Calculated properties

With DFT-HSE06, we obtain for Cs2TlBi (Fm-3m) a calculated band-gap energy of 0.44 eV.

Calculations on GaSeBr (P3m1) with DD-r2SCANH with spin-orbit coupling yield a calculated band-gap energy of 3.11 eV.